DFT results

KFe$_{2}$P$_{2}$O$_{8}$ in P2$_{1}$/c, monoclinic by r2SCAN+U shifted to the HSE06 gap -> theoretical absorption onset relative to the band gap 0.00 eV, photon energy hν at the 10 per micron onset of direct absorption 3.60 eV, absorption coefficient at 589 nm from direct transitions 0.11 per μm, ideal solar cell efficiency η (thickness L = 0.5 μm, direct absorption) 9.4 %
Sc$_{2}$BeCeN$_{4}$ in Cmcm, orthorhombic by DFT-r2SCAN -> Bader volume averaged over Ce sites 15.8 Å³, Bader volume averaged over Be sites 1.6 Å³, Bader volume averaged over Sc sites 8.5 Å³, Bader volume averaged over N sites 13.9 Å³
Sr5Te4S in I4/mmm by r2SCAN+rVV10 shifted to the HSE06 gap -> theoretical absorption onset relative to the band gap 0.64 eV, photon energy hν at the 10 per micron onset of direct absorption 3.38 eV, absorption coefficient at 589 nm from direct transitions 0.00 per μm, ideal solar cell efficiency η (thickness L = 0.5 μm, direct absorption) 3.3 %
In$_{8}$Ni$_{7}$Pr$_{4}$ in Cmmm, orthorhombic by DFT-r2SCAN -> Pr 5d PDOS at E$_{F}$ (states/eV/Pr atom) 0.57, Ni 3d PDOS at E$_{F}$ (states/eV/Ni atom) 0.53, In 5s PDOS at E$_{F}$ (states/eV/In atom) 0.038, In 5p PDOS at E$_{F}$ (states/eV/In atom) 0.33
RuB4 in Pmmn by DFT-r2SCAN -> ΔH$_{f}$ -0.09 eV per atom
SnAgLaSe$_{3}$ in Cmcm, orthorhombic by r2SCAN+rVV10 -> hole mass along the a-axis 0.51 mₑ, m*$_{h}$,b 0.74 mₑ, m$_{h}$* (∥ c) 2.6 mₑ
Al$_{4}$CuPdSc$_{2}$ in Amm2, orthorhombic by DFT-r2SCAN -> unscreened free-carrier plasma energy ħω_p 3.25 eV, lowest principal unscreened plasma frequency 2.16 eV, ħω of the lowest plasmon 15.31 eV, plasmonic figure of merit −ε′/ε″ at 633 nm 0.12, solar absorptance α$_{s}$ (opaque) 43 %, visible light transmittance of a 10 nm film 23 %
Ca2AuGa in Amm2 by DFT-r2SCAN -> spectral extent of optical hyperbolicity 0.00 eV, average interband ε₂ between 800 and 2500 nm 25
YCu2Zn2 in P4/nmm by DFT-r2SCAN -> spectral extent of optical hyperbolicity 0.00 eV, average interband ε₂ between 800 and 2500 nm 37
Cs2Na2NpSe4 in C2/m by r2SCAN+rVV10 -> ΔH$_{f}$ -1.46 eV per atom
MoTmSr$_{2}$O$_{6}$ in C2/m, monoclinic by r2SCAN+U shifted to the HSE06 gap -> n(0) 2.14, high-frequency relative permittivity 4.59, real part of the complex refractive index at 589 nm 2.23, zero-frequency electronic birefringence Δn(0) 0.077, birefringence at 589 nm 0.078, photon energy hν at the 1 per micron onset of direct absorption 3.23 eV
HfNpSr$_{2}$O$_{6}$ in C2/m, monoclinic by r2SCAN+U -> cell volume per atom 14.9 Å3/atom